crystal & symmetry & case & method & calculated direct gap Eg,dir [eV] \\
\hline
K3B2Nb3O12 & P31m & +1.6% biaxial strain in the (0001) plane & PBE0@PBE & 4.745 \\
Zn4GeSiO8 & I-4 & +2% uniaxial strain along [110] & GGA-PBE & 2.308 \\
Mg3CTe & Pm-3m, No. 221 & under biaxial strain of -0.8% in the (001) plane & PBE0@PBE & 1.988 \\
InAl2N3 & P63mc & - & AM05 & 1.327 \\